HSE06 run on Si₂CN₄ (Aea2), La_C finished: distance between La and its nearest neighbor N in the +3 charge state = 2.44 Å, displacement of La from the lattice site in charge state +3 = 2.24 Å, distance between La and its nearest neighbor N in the +2 charge state = 2.30 Å, displacement of La from the lattice site in charge state +2 = 2.48 Å, distance between La and its nearest neighbor N in the +1 charge state = 2.24 Å, displacement of La from the lattice site in charge state +1 = 1.98 Å